1. Cl6 Cs1 Rb1 Sn1 (#216): HSE06 computed E_gap 3.95 eV